Computed values

| formula | symmetry | functional | maximum altermagnetic spin splitting [eV] | average altermagnetic spin splitting [eV] | energy gain of the most stable altermagnetic configuration over the lowest non-altermagnetic one [meV per magnetic atom] |
|---|---|---|---|---|---|
| Co2(PO4)F | I41/amd | r2SCAN+U | 0.23 | 0.055 | 3.6 |
| KMnHO | Cc | r2SCAN+rVV10 | 0.36 | 0.077 | 11.5 |